Computed values

- Mg3PdSn in Pmma: DFT-r2SCAN ratio of absorption cross-section to particle volume for a small sphere suspended in water at wavelengths of 400 to 700 nm 12 μm²/μm³, ratio of absorption cross-section to particle volume for a small sphere suspended in water at wavelengths of 700 to 1350 nm 4.0 μm²/μm³
- CaScAu2Si2 in P-6m2: DFT-r2SCAN ratio of absorption cross-section to particle volume for a small sphere suspended in water at wavelengths of 400 to 700 nm 13 μm²/μm³, ratio of absorption cross-section to particle volume for a small sphere suspended in water at wavelengths of 700 to 1350 nm 7.8 μm²/μm³
- CaZrIr in P4/nmm: DFT-r2SCAN ratio of absorption cross-section to particle volume for a small sphere suspended in water at wavelengths of 400 to 700 nm 19 μm²/μm³, ratio of absorption cross-section to particle volume for a small sphere suspended in water at wavelengths of 700 to 1350 nm 5.6 μm²/μm³
- Sc2NiPt3Ga2 in P3m1: DFT-r2SCAN ratio of absorption cross-section to particle volume for a small sphere suspended in water at wavelengths of 400 to 700 nm 17 μm²/μm³, ratio of absorption cross-section to particle volume for a small sphere suspended in water at wavelengths of 700 to 1350 nm 6.1 μm²/μm³
- Ca4Pd3 in R-3m: DFT-r2SCAN ratio of absorption cross-section to particle volume for a small sphere suspended in water at wavelengths of 400 to 700 nm 36 μm²/μm³, ratio of absorption cross-section to particle volume for a small sphere suspended in water at wavelengths of 700 to 1350 nm 5.0 μm²/μm³
- La3Cu2Zn9 in Immm: DFT-r2SCAN ratio of absorption cross-section to particle volume for a small sphere suspended in water at wavelengths of 400 to 700 nm 18 μm²/μm³, ratio of absorption cross-section to particle volume for a small sphere suspended in water at wavelengths of 700 to 1350 nm 4.2 μm²/μm³
- CePt2B in P6_222: DFT-r2SCAN ratio of absorption cross-section to particle volume for a small sphere suspended in water at wavelengths of 400 to 700 nm 14 μm²/μm³, ratio of absorption cross-section to particle volume for a small sphere suspended in water at wavelengths of 700 to 1350 nm 4.9 μm²/μm³
- ZrV3B4 in Pmm2: DFT-r2SCAN ratio of absorption cross-section to particle volume for a small sphere suspended in water at wavelengths of 400 to 700 nm 12 μm²/μm³, ratio of absorption cross-section to particle volume for a small sphere suspended in water at wavelengths of 700 to 1350 nm 4.8 μm²/μm³
- Mg2IrGe2 in C2/m: DFT-r2SCAN ratio of absorption cross-section to particle volume for a small sphere suspended in water at wavelengths of 400 to 700 nm 17 μm²/μm³, ratio of absorption cross-section to particle volume for a small sphere suspended in water at wavelengths of 700 to 1350 nm 6.9 μm²/μm³
- Ca2Pd3CuSn4 in P-4m2: DFT-r2SCAN ratio of absorption cross-section to particle volume for a small sphere suspended in water at wavelengths of 400 to 700 nm 34 μm²/μm³, ratio of absorption cross-section to particle volume for a small sphere suspended in water at wavelengths of 700 to 1350 nm 4.5 μm²/μm³
- VNiAl2 in P4/mmm: DFT-r2SCAN ratio of absorption cross-section to particle volume for a small sphere suspended in water at wavelengths of 400 to 700 nm 13 μm²/μm³, ratio of absorption cross-section to particle volume for a small sphere suspended in water at wavelengths of 700 to 1350 nm 3.3 μm²/μm³
- La3PS2 in P-3m1: r²SCAN+rVV10 ratio of absorption cross-section to particle volume for a small sphere suspended in water at wavelengths of 400 to 700 nm 13 μm²/μm³, ratio of absorption cross-section to particle volume for a small sphere suspended in water at wavelengths of 700 to 1350 nm 31 μm²/μm³
- YbCu in Pnma: DFT-r2SCAN ratio of absorption cross-section to particle volume for a small sphere suspended in water at wavelengths of 400 to 700 nm 27 μm²/μm³, ratio of absorption cross-section to particle volume for a small sphere suspended in water at wavelengths of 700 to 1350 nm 4.4 μm²/μm³
- ScMgAl in P63/mmc: DFT-r2SCAN ratio of absorption cross-section to particle volume for a small sphere suspended in water at wavelengths of 400 to 700 nm 18 μm²/μm³, ratio of absorption cross-section to particle volume for a small sphere suspended in water at wavelengths of 700 to 1350 nm 6.0 μm²/μm³
- YMnGe3 in P6_3/mmc: DFT-r2SCAN ratio of absorption cross-section to particle volume for a small sphere suspended in water at wavelengths of 400 to 700 nm 11 μm²/μm³, ratio of absorption cross-section to particle volume for a small sphere suspended in water at wavelengths of 700 to 1350 nm 5.1 μm²/μm³
- Ca3PtAl3Sn2 in P-62m: DFT-r2SCAN ratio of absorption cross-section to particle volume for a small sphere suspended in water at wavelengths of 400 to 700 nm 16 μm²/μm³, ratio of absorption cross-section to particle volume for a small sphere suspended in water at wavelengths of 700 to 1350 nm 3.7 μm²/μm³